magnesium monoxide (Fm-3m, no. 225), Li–vacancy complex (Li$_{\mathrm{Mg}}$–V$_{\mathrm{O}}$), charge 0, spin 1/2, about C4v symmetry
functional: PBEsol on HSE06 geometries
net unpaired spin on all lithium atoms combined: 0.08 electrons
net unpaired spin on all magnesium atoms combined: 0.68 electrons
net unpaired spin on all oxygen atoms combined: 0.24 electrons